With r²SCAN, we obtain for the (101̄0) surface plane of tantalum(III) nitride (TaN) [P6̄2m, no. 189] a surface energy of 3.28 J/m2.